formula	space group	case	method	result
Ca3PdGa3Ge2	P31m	Si substituting for Ge, 1 in 6	PBEsol	density of states within about 0.4 eV of the Fermi level 0.351 states/eV per atom
GaZn2NiIr2Zr3	No. 8	Sc on the Zr site (site 1 of 2), substituted fraction x = 1/9	PBEsol	density of states within about 0.4 eV of the Fermi level 0.644 states/eV per atom
Ga2Zn3Sr	No. 191	neutral vacant Zn site, supercell of 36 atoms	r2SCAN	density of states within about 0.4 eV of the Fermi level 0.312 states/eV per atom
Al2Au2Sr	No. 129	neutral Al on the Au site (5-fold site), supercell of 40 atoms	HSEsol	density of states within about 0.4 eV of the Fermi level 0.363 states/eV per atom
AgIrMo5Ti	No. 25	neutral vacant Ag site, supercell of 32 atoms	OFR2	density of states within about 0.4 eV of the Fermi level 0.976 states/eV per atom
Mn4ZrCaSi4	No. 123	Ta on the Zr site, substituted fraction x = 1/4	r2SCAN	density of states within about 0.4 eV of the Fermi level 0.445 states/eV per atom; spin polarisation near the Fermi level -29.81 %; net spin moment of the cell 36.14 μB; largest spin moment on one atom 2.481 μB
SrZn3	Pmmn	-	r2SCAN+SOC	density of states within about 0.4 eV of the Fermi level 0.428 states/eV per atom
TiPtIn	P-62m	-	LAK	density of states within about 0.4 eV of the Fermi level 0.448 states/eV per atom; spin polarisation near the Fermi level 25.91 %; largest spin moment on one atom 0.392 μB
Ga2Cd3La2	No. 12	-	HSE06	density of states within about 0.4 eV of the Fermi level 0.492 states/eV per atom
V4N2PAs	No. 187	-	SG4	density of states within about 0.4 eV of the Fermi level 0.735 states/eV per atom
AlCu5P	No. 123	neutral vacant Al site, supercell of 28 atoms	PBEsol	density of states within about 0.4 eV of the Fermi level 0.318 states/eV per atom
Hf2Si	I4/mcm	-	WC	density of states within about 0.4 eV of the Fermi level 0.467 states/eV per atom
Co8Ta3Ti	No. 115	Sc on the Ta site (next to 12 Co and 4 Ta), substituted fraction x = 1/6	PBEsol	density of states within about 0.4 eV of the Fermi level 1.373 states/eV per atom; spin polarisation near the Fermi level -11.86 %; net spin moment of the cell 5.153 μB; largest spin moment on one atom 0.375 μB
TaZn7	Fm-3m	Hg substituting for Zn (next to 12 Zn), 1 in 28	PBEsol	density of states within about 0.4 eV of the Fermi level 0.345 states/eV per atom
Zr6Hf3N	No. 36	C on the N site, substituted fraction x = 1/4	HSE06	density of states within about 0.4 eV of the Fermi level 0.537 states/eV per atom
Sc2CuSe	P21/m	S substituting for Se, 1 in 8	r2SCAN	density of states within about 0.4 eV of the Fermi level 0.634 states/eV per atom